DFT results

DFT (PBE) gives tetragonal WVSi4 (#123) a formation energy of -0.39 eV atom⁻¹.
DFT (PBEsol) predicts that hexagonal BaLu2Zr (#187) has a formation energy of 0.22 eV atom⁻¹.